compound, symmetry, functional, energy of formation [eV per atom]
K8HC13O(OH)7, "P-1, no. 2", r²SCAN+rVV10, -0.91